At the RPBE//rev-vdW-DF2 level, the decomposition of surface-bound NH2NH to surface-bound NHNH and hydrogen adatom on Cu(111) shows a transition-state energy relative to the adsorbed reactant of 1.47 eV.
According to harmonic transition-state theory on RPBE//rev-vdW-DF2, SiHCH2CHCH2* → SiCH2CHCH2* + H* on Ni/Si-terminated NiSi(111) (remark: the surface itself rearranges; the saddle is mainly another motion than the bond's breaking) has a log10 kf(200 °C) in s⁻¹ of 3.9, a log10 kf(300 °C) in s⁻¹ of 5.5 and a log10 kf(400 °C) in s⁻¹ of 6.7.
At the HSE06 on r2SCAN geometries level, the I1 stacking fault on (0001) in ZnO (P63mc) (under 2% tensile biaxial strain in the plane) shows an electron potential energy discontinuity at the fault, positive if higher on the cation-face side of -0.154 eV.
According to scalar-relativistic r2SCAN, an isolated pair of neutral Pt and Au atoms (lowest electronic state found) has a HOMO energy at 1.6 Å of -4.62 eV, a HOMO energy at 1.8 Å of -4.93 eV, a HOMO energy at 2 Å of -5.17 eV, a HOMO energy at 2.2 Å of -5.26 eV and a HOMO energy at 2.4 Å of -5.24 eV.
At the PBEsol level, Si_Ru at the prismatic ⟨a⟩ edge dislocation in Ru (No. 194) (dislocation with 1/3⟨11-20⟩ Burgers vector on the (1-100) slip plane, line sense along [0001], supercell length 8.5 Å per defect along the line) shows a Si nearest-neighbour distance in bulk of 2.63 angstrom and a q_Löwdin(Si), bulk of -0.27 e.
At the r2SCAN+rVV10 level, a C atom (in C2H5S; bonded to 2 H, C and S) of the adsorbed product of the step OH* + EtSH → SEt* + H2O on hydroxylated (-111) surface of monoclinic ZrO2 with 4.5 bridging OH groups per nm² (surface coverage 0.75 nm⁻²) (remark: the product may have lower forms) shows a carbon–hydrogen bond length of 1.09 angstrom, a C–C bond length of 1.52 angstrom, a carbon–sulfur bond length of 1.83 angstrom and a height along the surface normal, measured from the adsorbate-free slab's topmost heavy atom of 1.7 angstrom.
According to a mean-field microkinetic model on rev-vdW-DF2 (worse than guessing on published processes), Co(CO)3(NO)/SiH3N(CH3)2 thermal ALD of CoSi (Co(CO)3(NO) dosed first) on Co/Si-terminated CoSi(100) (doses: 10 Pa for 2 s then 100 Pa for 10 s, with 5 s purges) (remark: this model missed its lab check; growth from the precursor alone may be false; the model has no sink for the precursor's carbon, so any that stays limits growth; saturation is unsure, as dense layers rebuild the surface; no growth of CoSi, with solid Si3N4 favoured; that may be false, as this functional puts deposition too far uphill) has a net Co atom uptake per ALD cycle at 100 °C of 0.00 atoms/nm² and a net Si atom uptake per ALD cycle at 100 °C of 0.00 atoms/nm².
At the r2SCAN+rVV10 level, the reaction O-H* + MoOCl4 → O-MoOCl3* + HCl on a-Al2O3 with an OH site density of 7.2 sites/nm² (1.11 nm² periodic slab model) (remark: one patch of a glass that a learned potential made; other bonds change too; the slab has a lower form) shows a Bader charge of the reacting O atom at the transition state of -1.19 e, a Bader charge of the reacting H atom at the transition state of 0.54 e, a Bader charge of the reacting Mo atom at the transition state of 2.52 e and a Bader charge of the reacting Cl atom at the transition state of -0.62 e.
At the rev-vdW-DF2 level, CH3I* on the Mo/N-terminated β-Mo2N(001) surface (remark: this method missed its lab check on binding energies) shows a G_ads (harmonic), 10 Pa, 200 °C of -0.06 eV, a G_ads (harmonic), 10 Pa, 300 °C of 0.16 eV and a G_ads (harmonic), 10 Pa, 400 °C of 0.37 eV.
At the ωB97M-V/SMD//B3LYP-D4 with no outer waters level, the aqueous ligand exchange [Cr(H2O)6]³⁺ + C6H4O2²⁻ → [Cr(C6H4O2)(H2O)4]⁺ + 2 H2O (ligand, in any protonation state: catecholate) (remark: this method missed its lab check; the method's mean absolute error on like measurements is 8.1 log units) shows a log₁₀ K_bind (25 °C) of 46.1 and a ΔG°_rxn(25 °C) of -263.2 kJ mol⁻¹.
At the DLPNO-CCSD(T)/CBS//B3LYP-D4 plus ωB97M-V/SMD solvation level, the aqueous cleavage of the Si-B bond of SiH2(OH)-BH3⁻ (a cluster model of boron-doped silicon) by water (model with 3 extra explicit waters, reacting directly in pure water without forming an adduct) (remark: this method missed its lab check; the change with temperature is unreliable) shows a decadic logarithm of the Eyring–Polanyi rate per bond in s⁻¹ at 80 °C in neat water of -10.3 and a decadic logarithm of the Eyring–Polanyi rate per bond in s⁻¹ at 160 °C in neat water of -7.5.
At the rev-vdW-DF2//r2SCAN+rVV10 level, the reaction Hf-N-H* + TaCl5 → Hf-N-TaCl4* + HCl (next cycle's ligand exchange; following N-H* + HfCl4 → N-HfCl3* + HCl and then N-HfCl3* + NH3 → N-HfCl2(NH2)* + HCl and then N-HfCl2(NH2)* + NH3 → N-HfCl(NH2)2* + HCl and then N-HfCl(NH2)2* + NH3 → N-Hf(NH2)3* + HCl; the grafted Hf is bonded to one N and two NH2 of the surface) on β-Si3N4(0001) terminated with 6.0 NH2 and 6.0 NH groups per nm² (1.50 nm² simulation cell) (remark: r2SCAN+rVV10 missed its lab check on barriers; a higher saddle may lie on the way) shows an energy of the transition state above the separated reactants of -1.76 eV and a backward barrier from the adsorbed products of 0.61 eV.